Computed values

formula	symmetry	case	method	result
cubic InN	-	+2% uniaxial strain parallel to [111]	GFN1-xTB (tight binding)	strain energy per atom 1.857 meV per atom; σ (uniaxial, tension positive) 1.858 GPa
TiZrBa2O6	P4/mmm, tetragonal	+1% biaxial strain parallel to (110)	r2SCAN	lattice constant a 5.796 Å; c-axis lattice parameter 4.168 Å; D_calc 6.046 g cm⁻³; mean NN distance 2.195 Å; minimum first-shell distance around Ti 1.965 Å; maximum first-shell bond length around titanium 2.084 Å
beta-Fe2PO5	I41/amd	+0.5% uniaxial strain along [110]	r2SCAN	mean transverse normal strain -0.173 %
Zn3Cd2Se2Te3	Cm, monoclinic	-	SevenNet-l3i5 (machine-learned potential)	formation energy from the elements -0.54 eV per atom